r2SCAN+rVV10 run on B2 HoRh (100) on Ruddlesden-Popper Ca3Ti2O7 (100) (remark: this method failed a lab check: work of separation) finished: W_sep = 1.49 J/m^2